{"formula": "wurtzite AlN", "sg": "P63mc", "case": "Ag on Al's site", "xc": "DFT (r2SCAN)", "shortest Ag–N bond length, q = +1 [Å]": 2.12, "silver displacement from the lattice site in the +1 charge state [Å]": 0.00, "shortest Ag–N bond length, q = 0 [Å]": 2.13, "silver displacement from the lattice site in the 0 charge state [Å]": 0.06, "shortest Ag–N bond length, q = -1 [Å]": 2.15, "silver displacement from the lattice site in the -1 charge state [Å]": 0.02}
{"formula": "h-BN", "sg": "P63/mmc", "case": "Ag on B's site", "xc": "r²SCAN+rVV10", "shortest Ag–N bond length, q = -1 [Å]": 2.11, "silver displacement from the lattice site in the -1 charge state [Å]": 1.09, "shortest Ag–N bond length, q = -2 [Å]": 2.15, "silver displacement from the lattice site in the -2 charge state [Å]": 1.12}